| Crystal | Space group | Method | EFG V<sub>zz</sub> (Ni) [×10²¹ V/m²] | Asymmetry parameter η of the Ni EFG tensor | Magnitude of e²qQ/h at the Ni site [MHz] | Ni NQR frequency ν<sub>NQR</sub> (highest line) [MHz] |
|---|---|---|---|---|---|---|
| NiV<sub>3</sub>S<sub>6</sub> | No. 2 | r2SCAN | 1.50 | 0.36 | 5.89 | 3.01 |